First-principles data

| formula | symmetry | case | functional | work function [eV] |
|---|---|---|---|---|
| WCrB2 | #109 | (110) facet, 6.4 Å film | GGA-PBEsol | 4.93 |
| CoPt4Ni | P4/mmm | (110) surface, 7.7 Å film | GGA-PBEsol | 5.45 |